First-principles data

LAK on r2SCAN geometries gives α-Ga2O3 (R-3c) with Hf on 1.56% of the Ga sites (6.5×10²⁰ cm⁻³) (periodic array of neutral dopants, at the undoped r2SCAN lattice, no spin-orbit coupling) (remark: not checked against measurements) a centroid of the Hf d resonance in the conduction band with respect to the VBM of 6.32 eV, a lower edge of the Hf d level in the conduction band relative to the VBM of 6.18 eV, a Hf d-level top in the CB (relative to VBM) of 6.53 eV, a Hf d-level occupancy (level in the CB) of 0.0 % and a percentage hafnium character of the resonant Hf d level in the conduction band of 58 %.